* gas-phase reaction TiCp2Me2 + H2 → TiCp2HMe + CH4: transition-state theory on PBE0-D3(BJ)//ωB97M-V (remark: not checked against measurements) log10(k_obs/s⁻¹) under pseudo-first-order conditions, 100 Pa co-reactant, 200 °C -5.9, log10(k_obs/s⁻¹) under pseudo-first-order conditions, 100 Pa co-reactant, 300 °C -4.3, log10(k_obs/s⁻¹) under pseudo-first-order conditions, 100 Pa co-reactant, 400 °C -3.2
* the gas-phase reaction Ti(NMe2)4 + H2S → Ti(NMe2)3(SH) + HNMe2: transition-state theory on CCSD(T)//PBE0-D3(BJ) (remark: not checked against measurements; the barrier from the reactants' complex may be much higher) log10(k_obs/s⁻¹) under pseudo-first-order conditions, 100 Pa co-reactant, 200 °C 2.0, log10(k_obs/s⁻¹) under pseudo-first-order conditions, 100 Pa co-reactant, 300 °C 2.1, log10(k_obs/s⁻¹) under pseudo-first-order conditions, 100 Pa co-reactant, 400 °C 2.2
* gas-phase reaction HfI4 + H2S → HfI3(SH) + HI: transition-state theory on ωB97M-V//PBE0-D3(BJ) (remark: not checked against measurements; the barrier from the reactants' complex may be much higher) log10(k_obs/s⁻¹) under pseudo-first-order conditions, 100 Pa co-reactant, 200 °C -4.6, log10(k_obs/s⁻¹) under pseudo-first-order conditions, 100 Pa co-reactant, 300 °C -3.2, log10(k_obs/s⁻¹) under pseudo-first-order conditions, 100 Pa co-reactant, 400 °C -2.2
* gas-phase reaction Pt(acac)2 + HF → PtF(acac) + Hacac, acac: acetylacetonato: transition-state theory on CCSD(T)//PBE0-D3(BJ) (remark: not checked against measurements; the saddle lies below the separated products; a lower saddle may have been missed; the barrier from the reactants' complex may be much higher) log10(k_obs/s⁻¹) under pseudo-first-order conditions, 100 Pa co-reactant, 200 °C -12.3, log10(k_obs/s⁻¹) under pseudo-first-order conditions, 100 Pa co-reactant, 300 °C -8.2, log10(k_obs/s⁻¹) under pseudo-first-order conditions, 100 Pa co-reactant, 400 °C -5.6
* gas-phase reaction Fe(acac)3 + NH3 → Fe(NH2)(acac)2 + Hacac, acac: acetylacetonato: transition-state theory on r2SCAN-D4//PBE0-D3(BJ) (remark: not checked against measurements; the saddle lies below the separated products; a ground state's spin is unsure; a lower saddle may have been missed; the barrier from the reactants' complex may be much higher) log10(k_obs/s⁻¹) under pseudo-first-order conditions, 100 Pa co-reactant, 200 °C -5.6, log10(k_obs/s⁻¹) under pseudo-first-order conditions, 100 Pa co-reactant, 300 °C -4.2, log10(k_obs/s⁻¹) under pseudo-first-order conditions, 100 Pa co-reactant, 400 °C -3.2
* gas-phase reaction SbF3 + H2O → SbF2(OH) + HF: transition-state theory on r2SCAN-D4//PBE0-D3(BJ) (remark: not checked against measurements; the saddle lies below the separated products; the barrier from the reactants' complex may be much higher) log10(k_obs/s⁻¹) under pseudo-first-order conditions, 100 Pa co-reactant, 200 °C 0.7, log10(k_obs/s⁻¹) under pseudo-first-order conditions, 100 Pa co-reactant, 300 °C 1.0, log10(k_obs/s⁻¹) under pseudo-first-order conditions, 100 Pa co-reactant, 400 °C 1.3
* the gas-phase reaction TeMe2 + H2O → TeMe(OH) + CH4: transition-state theory on r2SCAN-D4//PBE0-D3(BJ) (remark: not checked against measurements; the barrier from the reactants' complex may be much higher) log10(k_obs/s⁻¹) under pseudo-first-order conditions, 100 Pa co-reactant, 200 °C -22.6, log10(k_obs/s⁻¹) under pseudo-first-order conditions, 100 Pa co-reactant, 300 °C -18.2, log10(k_obs/s⁻¹) under pseudo-first-order conditions, 100 Pa co-reactant, 400 °C -15.0
* the gas-phase reaction SiH3Me + NH3 → SiH3(NH2) + CH4: transition-state theory on ωB97M(2)//PBE0-D3(BJ) (remark: not checked against measurements; the barrier from the reactants' complex may be much higher) log10(k_obs/s⁻¹) under pseudo-first-order conditions, 100 Pa co-reactant, 200 °C -20.6, log10(k_obs/s⁻¹) under pseudo-first-order conditions, 100 Pa co-reactant, 300 °C -16.4, log10(k_obs/s⁻¹) under pseudo-first-order conditions, 100 Pa co-reactant, 400 °C -13.5